Calculated properties

Crystal	Space group	Case	Functional	Calculated band-gap energy [eV]
BeCl2	P-3m1	-0.8% uniaxial strain along [1-100]	HSE06@PBE	7.13